Q: What does r2SCAN meta-GGA give for CuMn5Ge2 in #38 (-2% uniaxial strain along [010])?
A: The largest Ge–ligand distance in the first coordination shell is 2.739 Å and the mean transverse strain ε_trans is 0.727 %.

Task: estimate the DFT-LDA result for CoCs2SeSF in #8.
Answer: theoretical min. direct gap 0.751 eV

Task: estimate the DFT (PBEsol) result for Ga4SbN3 in #186.
Answer: elastic constant C44 55.22 GPa, VRH Poisson's ratio 0.313, longitudinal acoustic velocity (polycrystalline average) 5.330 km s⁻¹, aggregate shear-wave velocity VS 2.780 km s⁻¹ and Debye temperature from elastic constants 376.7 K

Q: What does PBEsol+SOC give for CrGaF6 in R-3 (on the lattice of CrAlF6)?
A: The maximum site-projected spin moment is 2.790 Bohr magnetons and the maximum on-site orbital magnetic moment (absolute value) is 0.040 Bohr magnetons.

Task: estimate the HSE06 hybrid DFT result for KPH in #1 (+1.5% uniaxial strain along [100]).
Answer: theoretical E_gap 2.8 eV

Task: estimate the PET-OMat-S (machine-learned potential) result for BiLuSr2O6 in #12 (-1.6% biaxial strain in the (010) plane).
Answer: strain energy 6.370 meV/atom and mean in-plane stress σ∥ (positive = tensile) -4.381 GPa

Q: What does GFN1-xTB (tight binding) give for B6As5Sb in #6 (-3% biaxial strain in the (100) plane, other dimensions held)?
A: The reciprocal of the direction-averaged inverse hole effective mass is 0.211 m_e, the strain energy is 32.46 meV/atom and the mean in-plane stress σ∥ (positive = tensile) is -13.77 GPa.

Q: What does HSE06 hybrid DFT give for R-niobium pentoxide (-1% biaxial strain in the (010) plane)?
A: The theoretical min. direct gap is 4.554 eV, the reciprocal of the direction-averaged inverse hole effective mass is 1.852 m_e, the strain energy is 2.836 meV/atom and the mean in-plane stress σ∥ (positive = tensile) is -3.026 GPa.
In experiments on unstrained Nb2O5 (orthorhombic, Pbam), the band gap is 3.5 eV.